Simulation summary

compound & space group & system & functional & remark & result \\
\hline
rhombohedral Ba₂MgH₆ & R3̄m & - & r²SCAN+rVV10 & - & V/N 14.1 Å3/atom \\
orthorhombic Y₂AlSi₂ & Immm & - & DFT-r2SCAN & - & formation energy -0.78 eV atom⁻¹ \\
monoclinic KAlTe₂ & C2/c & - & r²SCAN+rVV10 & - & K_0 23 GPa \\
Ti15S28 & P312 & (0001) surface & r²SCAN+rVV10 & - & work function φ 5.68 eV \\
monoclinic Ca₁₂Mg₆Sb₄As₂S₉ & C2/m & - & r²SCAN+rVV10 & - & G 36 GPa; E-modulus 88 GPa \\
La2ThHfO7 & Cmcm & - & r²SCAN+rVV10 & - & splitting between the lowest and next conduction bands at the conduction band minimum 0.47 eV; minimum VB1–VB2 splitting over states near the VBM 0.00 eV; smallest principal effective mass of holes 2.61 m_0; hole effective mass in the heaviest direction 3.46 m_0; depth of the highest opposite-spin valence state below the valence band maximum 0.00 eV; vertical energy spacing from the valence band edge to the next band below 0.12 eV \\
La7YBi7IO32 & P1 & - & DFT-r2SCAN & - & net magnetic moment μ 0.00 Bohr magnetons per atom \\
tetragonal BaSrSF₂ & I4mm & - & DFT-HSE06 & - & calculated E_gap 4.37 eV \\
trigonal MnGeO₃(SO₄) & P3̄ & - & r²SCAN+rVV10 & - & net magnetic moment μ 0.00 Bohr magnetons per atom \\
tetragonal Fe₃Si & I4/mmm & (114)-oriented surface & RPBE & - & energy of carbon adsorption with the revised Perdew–Burke–Ernzerhof (RPBE) functional 2.03 eV; energy of oxygen adsorption with the revised Perdew–Burke–Ernzerhof (RPBE) functional -0.20 eV; RPBE adsorption energy difference E_ads(C) − E_ads(O) 2.23 eV \\
tetragonal Al₂TeS₂ & I4₁md & - & r²SCAN+rVV10 & - & V/N 25.2 Å3/atom \\
monoclinic ThHfO₄ & P2/c & (111̄)-oriented surface, against: InP & DFT-r2SCAN & - & ionisation potential from a semi-local functional 6.93 eV; electron affinity (semilocal DFT) 1.92 eV \\
trigonal Hf₆Ta₃Sn₄C₆ & P3̄m1 & - & DFT (LDA) & - & density 12.55 g/cc; signed distance to the hull of all other phases (positive above) 5 meV/atom; total DOS at the Fermi energy 0.31 per eV per atom \\
orthorhombic Sc₂Fe₂RuAl & Cmcm & - & DFT-r2SCAN & - & mean formation energy of a set of vacancies 2.29 eV \\
PbSm2ZrO7 & Pmm2 & - & DFT-r2SCAN & 4f moments left out & net magnetic moment μ 0.00 Bohr magnetons per atom \\
tetragonal LaPt₂Ga₄ & I4/mmm & face: (0 0 1) & r²SCAN+rVV10, with faces that a learned potential relaxed and DFT didn't & - & 5 nm particle formation energy from slabs optimized with a machine learning potential rather than DFT -0.528 eV atom⁻¹ \\
orthorhombic TlAl₇Cr₈Sb₈O₄₈ & Cmm2 & - & DFT-r2SCAN & - & formation energy -2.13 eV atom⁻¹ \\
monoclinic PbB₂O₄ & P2/c & - & DFT-r2SCAN & - & G 25 GPa; E-modulus 65 GPa \\
tetragonal Pr₃Sm₂Ge₃ & P4/m & - & DFT-r2SCAN & - & G 15 GPa; E-modulus 41 GPa \\
hexagonal AgPo & P6₃/mmc & - & DFT-r2SCAN & - & formation energy 0.04 eV atom⁻¹ \\
tetragonal Nb₅Se₄ & I4/m & - & r²SCAN+rVV10 & - & G 57 GPa; E-modulus 148 GPa \\
orthorhombic Ni₂PtGa₃ & P2₁2₁2₁ & (100)-oriented surface, NSP calculation & DFT-r2SCAN & - & surface energy σ 1.39 J m-2 \\
tetragonal HfZrSe & P4/nmm & - & DFT-r2SCAN & - & weighted surface energy γ̄ (Wulff shape) 0.56 J m-2; relative area of the most exposed facet family in the Wulff construction 71 %; flatness of the equilibrium crystal habit 4.76; elongation of the equilibrium morphology 1; sphericity of the Wulff shape 0.62; 5 nm particle formation energy -0.820 eV atom⁻¹ \\
Ca2Th5N6Cl2F4 & R-3m & - & r²SCAN+rVV10 & - & calculated direct band gap 2.22 eV \\
tetragonal ZnHfTe & P4/nmm & - & r²SCAN+rVV10 & - & V/N 21.1 Å3/atom \\
monoclinic Ti₂₄N₃₁ & C2/m & - & DFT-r2SCAN & - & density 4.50 g/cc; signed distance to the hull of all other phases (positive above) 58 meV/atom; cohesive energy E_c 6.42 eV atom⁻¹; total DOS at the Fermi energy 0.23 per eV per atom \\
Li3MnAu4Sn4 & P-43m & - & DFT-r2SCAN & - & V/N 21.1 Å3/atom \\
rhombohedral CaGe(BO₃)₂ & R3̄c & - & DFT-HSE06 & - & calculated direct band gap 6.91 eV \\
monoclinic AlGe₁₄P & Pm & - & DFT-r2SCAN & - & density 4.94 g/cc; cohesive energy E_c 3.89 eV atom⁻¹ \\
trigonal LiBiF₆ & P3̄ & - & HSE06+D3 & - & net magnetic moment μ 0.00 Bohr magnetons per atom \\
trigonal In₂Nb₃HS₆ & P3̄c1 & - & r²SCAN+rVV10 & - & net magnetic moment μ 0.00 Bohr magnetons per atom \\
orthorhombic BaMg₂O₃ & Immm & (011)-oriented surface & DFT-r2SCAN & - & surface energy σ 1.02 J m-2 \\